Simulation summary

CoCu3Pt4 (P4/mmm) by EAM (force field) => modulus of rigidity (Hill average) 55.82 GPa, modulus of elasticity (Hill average) 153.4 GPa, C<sub>11</sub> 296.1 GPa, C<sub>12</sub> 140.4 GPa, C<sub>13</sub> 183.5 GPa, C<sub>33</sub> 226.1 GPa
Ta<sub>3</sub>Ag (Pm-3n) by SevenNet-0 (machine-learned potential) => modulus of rigidity (Hill average) 36.53 GPa, modulus of elasticity (Hill average) 102.3 GPa, C<sub>11</sub> 246.6 GPa, C<sub>12</sub> 133.3 GPa, C<sub>44</sub> 27.03 GPa, ν (Hill average) 0.400
AgCd<sub>2</sub>AlTe<sub>4</sub> (I-42m) by r2SCAN => modulus of rigidity (Hill average) 15.77 GPa, modulus of elasticity (Hill average) 42.26 GPa, C<sub>11</sub> 57.55 GPa, C<sub>12</sub> 36.63 GPa, C<sub>13</sub> 37.83 GPa
ordered Al<sub>0.75</sub>In<sub>0.25</sub>SF (P3m1) by SevenNet-0+D3(BJ) (machine-learned potential) => modulus of rigidity (Hill average) 11.23 GPa, modulus of elasticity (Hill average) 29.57 GPa, C<sub>11</sub> 63.64 GPa, C<sub>12</sub> 27.82 GPa, C<sub>13</sub> 11.39 GPa, C<sub>33</sub> 32.92 GPa
CdIn4P4Se (R3m) by PET-MAD-S 1.6 (machine-learned potential) => modulus of rigidity (Hill average) 26.40 GPa, modulus of elasticity (Hill average) 69.25 GPa, C<sub>11</sub> 103.5 GPa, C<sub>12</sub> 43.04 GPa, C<sub>13</sub> 36.28 GPa, C<sub>33</sub> 112.3 GPa
TiTaCo5Pt (Pmm2) by EAM (force field) => modulus of rigidity (Hill average) 65.84 GPa, modulus of elasticity (Hill average) 177.6 GPa, ν (Hill average) 0.349, longitudinal sound speed in the polycrystalline material 4.961 km/s, polycrystalline shear wave velocity 2.390 km/s, Debye temperature from elastic wave velocities 340.7 K
MgAsF<sub>5</sub> (Immm) by AM05 (remark: doubtful: the cell is unstable against strain in DFT) => modulus of rigidity (Hill average) 32.69 GPa, modulus of elasticity (Hill average) 82.92 GPa, ν (Hill average) 0.268, longitudinal sound speed in the polycrystalline material 5.448 km/s, polycrystalline shear wave velocity 3.066 km/s, Debye temperature from elastic wave velocities 429.2 K
Y<sub>3</sub>O (P6<sub>3</sub>22) by SevenNet-l3i5 (machine-learned potential) => modulus of rigidity (Hill average) 13.19 GPa, modulus of elasticity (Hill average) 37.70 GPa, C<sub>11</sub> 100.5 GPa, C<sub>12</sub> 81.70 GPa, C<sub>13</sub> 71.74 GPa, C<sub>33</sub> 159.4 GPa
VRe (Imma) by PET-OMat-S (machine-learned potential) => modulus of rigidity (Hill average) 132.1 GPa, modulus of elasticity (Hill average) 340.2 GPa, ν (Hill average) 0.288, longitudinal sound speed in the polycrystalline material 5.634 km/s, polycrystalline shear wave velocity 3.074 km/s, Debye temperature from elastic wave velocities 422.6 K
NaAlSe<sub>2</sub> (I4/mcm) by PET-MAD-S 1.6 (machine-learned potential) => modulus of rigidity (Hill average) 14.73 GPa, modulus of elasticity (Hill average) 38.35 GPa, C<sub>11</sub> 38.57 GPa, C<sub>12</sub> 32.15 GPa, C<sub>13</sub> 11.16 GPa, C<sub>33</sub> 116.3 GPa
Nb<sub>2</sub>Ni (I4/mcm) by PET-OMat-S (machine-learned potential) => modulus of rigidity (Hill average) 58.37 GPa, modulus of elasticity (Hill average) 158.5 GPa, C<sub>11</sub> 261.2 GPa, C<sub>12</sub> 152.5 GPa, C<sub>13</sub> 139.6 GPa, C<sub>33</sub> 289.2 GPa
ZrMn<sub>6</sub>GaSi<sub>5</sub> (P-6m2) by SevenNet-l3i5 (machine-learned potential) => modulus of rigidity (Hill average) 98.07 GPa, modulus of elasticity (Hill average) 247.3 GPa, C<sub>11</sub> 289.0 GPa, C<sub>12</sub> 108.6 GPa, C<sub>13</sub> 87.18 GPa, C<sub>33</sub> 423.2 GPa